Computed values

1. Cs3Sc2I9 (P63/mmc, hexagonal): derived from HSE06, and from the study of self-trapping (r²SCAN+rVV10, with the carrier's self-interaction removed) computed band gap less the depth of the self-trapped hole's level 1.67 eV